Cu3AsS3Se (Cm), silver-on-copper substitution (Ag_{Cu}) (site 1 of 2), 1 in 12 by r2SCAN => length of lattice vector a 7.642 angstrom, b-axis length 7.605 angstrom, c lattice constant 6.503 angstrom, mean dopant-site bond length (CN = 4) 2.531 angstrom, relative change in volume per atom 1.771 %
ordered Cd0.8Hg0.2Se0.4Te0.6 (010) (R3m), 4.5 Å film by HSEsol => ionization potential 5.95 eV
La5Pd2Ga (Fmmm), neutral Ga vacancy, 32-atom cell by rev-vdW-DF2 (remark: doubtful: the average over energy may be far from the value at the Fermi level itself, and can even change the other way) => density of states within about 0.4 eV of the Fermi energy 1.166 states/eV per atom
BiAsSe3 (R3m) by mBEEF => electron effective mass 0.23 m₀